First-principles data

r2SCAN+rVV10 run on Bi3In5S12 in Ia-3d, #230 finished: nearest neighbours (In–S) = 2.44 Å, nearest neighbours (Bi–S) = 2.98 Å